DFT results

r2SCAN-D4//ωB97X-D3(BJ) run on gas-phase dissociation Ge(OH)(OtBu) → Ge(OH) + OtBu (remark: not checked against measurements) finished: bond dissociation energy at 0 K = 3.89 eV
B2GP-PLYP-D3(BJ)//ωB97X-D3(BJ) run on the gas-phase dissociation ZrMeCl2 → ZrCl2 + CH3 (remark: not checked against measurements) finished: bond dissociation energy at 0 K = 3.12 eV